Calculated properties

| compound | case | functional | remark | formation energy of the charge state +1 defect from the hydrogen-passivated site [eV] | formation energy of the charge state 0 defect from the hydrogen-passivated site [eV] | formation energy of the charge state -1 defect from the hydrogen-passivated site [eV] |
|---|---|---|---|---|---|---|
| Si dangling bond (backed by two Si and one O) near the interface of SiO2 on Si(001) (model 3) | depth 0.8 Å in Si at interface 2, E_F at the Si valence-band maximum, relative to isolated H₂ molecules | HISS | one site in one model; not checked against measurements | 0.45 | 1.14 | 2.86 |